First-principles data

PET-MAD-S 1.6 (machine-learned potential) gives tetragonal ZrTiN2 [P4/mmm, no. 123] (under uniaxial strain of +1.5% in the [001] direction) an E_strain of 3.384 meV/atom and a σ (uniaxial, tension positive) of 6.617 GPa.

DFT-LDA gives a sheet of HfSSe (+1.6% biaxial strain in its plane) a calculated electronic band gap of 0.61 eV.

WC predicts that monoclinic CoV2S2Se2 [Cm, no. 8] (biaxially strained by +1% in the (001) plane) has a calculated electronic band gap of 0.00 eV.

PBE+U gives HfTi3O8 [P2/m] (-0.5% biaxial strain in the (100) plane) a calculated minimum direct band gap of 2.404 eV.

GFN1-xTB (tight binding) predicts that W3MoSe8 [Imm2] (+3% uniaxial strain along [001], other dimensions held) has a m_e* of 0.84 m_e.

DFT (PBEsol) gives cubic LiZn [Pm-3m, no. 221] a formation energy of -0.13 eV per atom.

r2SCAN meta-GGA gives monoclinic InSc3O6 [Pm, no. 6] (remark: doubtful) a hole eff. mass (directional harmonic avg.) of 1.350 m_e.

PBE+D3(BJ) gives 2H-tungsten diselenide (under uniaxial strain of +1.6% in the [1-100] direction) a mean transverse normal strain of -0.261 %.